Task: estimate the r²SCAN+rVV10 result for Cs2TiSe4 (C2/m).
Answer: shear modulus 6 GPa and Young's modulus 15 GPa

Task: estimate the r2SCAN result for Rb2PtO2 (Immm).
Answer: shear modulus 26 GPa and Young's modulus 70 GPa

Task: estimate the r2SCAN result for Y5SbSe4 (Immm).
Answer: shear modulus 38 GPa and Young's modulus 98 GPa

Task: estimate the r²SCAN+rVV10 result for Ag2BiCuTe4 (I-42m).
Answer: shear modulus 7 GPa and Young's modulus 21 GPa

Task: estimate the PBEsol result for Sr8Bi5As (I-4).
Answer: shear modulus 15 GPa and Young's modulus 39 GPa

Q: What does r2SCAN give for Y4NiS3 (R-3m)?
A: The shear modulus is 43 GPa and the Young's modulus is 109 GPa.

Q: What does r2SCAN give for Co2Mn3O8 (Pmn2_1)?
A: The shear modulus is 69 GPa and the Young's modulus is 181 GPa.

Q: What does r²SCAN+rVV10 give for Sr2Zr7O16 (R-3)?
A: The shear modulus is 94 GPa and the Young's modulus is 242 GPa.

Task: estimate the r2SCAN result for ZrMoMn (Cmcm).
Answer: shear modulus 56 GPa and Young's modulus 149 GPa

Task: estimate the r2SCAN result for ScHfGe4 (Amm2).
Answer: shear modulus 72 GPa and Young's modulus 175 GPa

Task: estimate the r2SCAN result for Ir4Si5 (P21/m).
Answer: shear modulus 108 GPa and Young's modulus 277 GPa

Task: estimate the r2SCAN result for La8Ge5Te (I-4).
Answer: shear modulus 27 GPa and Young's modulus 68 GPa

Q: What does r2SCAN give for Sm3CuSi2 (Pnma)?
A: The shear modulus is 46 GPa and the Young's modulus is 115 GPa.

Q: What does r²SCAN+rVV10 give for Ba3Ag2 (R-3)?
A: The shear modulus is 7 GPa and the Young's modulus is 18 GPa.

Q: What does r2SCAN give for AlSnO3 (P-31m)?
A: The shear modulus is 50 GPa and the Young's modulus is 131 GPa.

Task: estimate the r²SCAN+rVV10 result for BaSe2S (P-421m).
Answer: shear modulus 22 GPa and Young's modulus 54 GPa